First-principles data

We ran LDA on CaTiPt₂Al (I-4m2, tetragonal) and found that its formation enthalpy is -0.94 eV per atom. When KClF₆ (R-3, rhombohedral) is calculated with LDA (remark: doubtful: it includes the strain energy of another functional's geometry), the formation enthalpy is -1.53 eV per atom.